Calculated properties

Sn2PtSeS5 (space group Cm); OFR2 (remark: doubtful: it includes the strain energy of another functional's geometry); ΔE_mix vs. P-31m Sn2PtSe6 and P-31m Sn2PtS6 2.572 meV atom⁻¹
HfTaPd10 (space group C2/m); r2SCAN; atomic volume 15.4 Å³ per atom
BaNiCuSi (space group P63mc); PET-OMat-S (machine-learned potential); bulk modulus B0 64 GPa
TiTaNbC3 (space group P-3m1); PET-OMat-S (machine-learned potential); bulk modulus B0 279 GPa
TiCoGe (space group P-62m), (0001) in-plane biaxial strain of +3.6%; r2SCAN (remark: doubtful: the cells may be in different spin or electronic states, so their differences needn't come from the stated change); net spin moment 0.51 μB/atom
NaTe (space group C2/m); vdW-DF-cx; atomic volume 30.8 Å³ per atom
MgSc2Ir (space group P4/mmm); r2SCAN; atomic volume 20.4 Å³ per atom
Fe2Ni2Tl (space group R-3m); SevenNet-0 (machine-learned potential); atomic volume 13.9 Å³ per atom
Be6TeO5 (space group P31m); PBEsol; atomic volume 9.0 Å³ per atom
NaAl2S3I (space group Cm), (001) in-plane biaxial strain of -0.75%; HSE06; computed E_gap 3.43 eV
CsKIn2Pb2 (space group P4mm), [100]–[001] shear strain: +2.25%; PBEsol; E_strain 0.322 meV atom⁻¹; tangential stress 0.123 GPa
Mn2CoSn3 (space group Cmmm); PBEsol; lowest optical-branch frequency at the BZ center (negative for an imaginary mode) 90.27 cm^-1
Mn2Pb (space group P63/mmc); MACE-MPA-0 (machine-learned potential); atomic volume 18.2 Å³ per atom
WSeCl4 (space group P-1), same cell size and shape as WSCl4; PET-OMAD-S+D3(BJ) (machine-learned potential); lowest optical-branch frequency at the BZ center (negative for an imaginary mode) 48.79 cm^-1
SrCa2PbTe2Se2 (space group P2/m); r2SCAN (remark: doubtful); conduction-band effective mass 0.32 mₑ
ScCo2BSi (space group I4mm); LDA; atomic volume 11.2 Å³ per atom